alpha-Al2O3 [R-3c], Cl on O's site next to a vacancy of Al, charge +1, spin 1/2, about C1 symmetry
functional: r²SCAN on HSE06 geometries
remark: the ground state is unsure
net spin on all the Al atoms: 0.00 electrons
net spin on all the Cl atoms: 0.18 electrons
net spin on all the O atoms: 0.82 electrons

wurtzite AlN, point defect C_Al, charge -2, spin 1/2, about Cs symmetry
functional: r²SCAN on HSE06 geometries
remark: this charge is never the stable one
net spin on all the Al atoms: 0.09 electrons
net spin on all the C atoms: 0.69 electrons
net spin on all the N atoms: 0.22 electrons

c-Si, Al_Si-Fe_i, charge 0, spin 3/2, about Cs symmetry
functional: PBEsol on HSE06 geometries
net spin on all the Al atoms: 0.08 electrons
net spin on all the Fe atoms: 2.19 electrons
net spin on all the Si atoms: 0.73 electrons

anatase TiO2 [I41/amd], Al on Ti's site, charge 0, spin 1/2, about Cs symmetry
functional: PBEsol on HSE06 geometries
remark: a lower, rearranged state exists
net spin on all the Al atoms: -0.01 electrons
net spin on all the O atoms: 1.05 electrons
net spin on all the Ti atoms: -0.05 electrons

wurtzite GaN, Al_Ga-N_i, charge +1, spin 1, about Cs symmetry
functional: r²SCAN on HSE06 geometries
net spin on all the Al atoms: 0.04 electrons
net spin on all the Ga atoms: 0.12 electrons
net spin on all the N atoms: 1.84 electrons

α-quartz SiO2 [P3_221], Al_Si-H_i, charge -1, spin 1/2, about C1 symmetry
functional: HSE06
remark: this charge is never the stable one
net spin on all the Al atoms: 0.00 electrons
net spin on all the H atoms: 0.83 electrons
net spin on all the O atoms: 0.17 electrons
net spin on all the Si atoms: 0.00 electrons